Simulation summary

Compound  Case  Theory  Wiberg bond order from Cu to the ligand's carboxyl O  Lowest Wiberg bond order from Cu to water  Highest Wiberg bond order from Cu to water
aqueous [Cu(C4H2O4)(H2O)2]⁻ ion  T-shaped, singlet, ligand bound by 1 carboxyl O; ligand, in any protonation state: maleate  ωB97M-V/SMD//B3LYP-D4 with no outer waters  0.22  0.06  0.17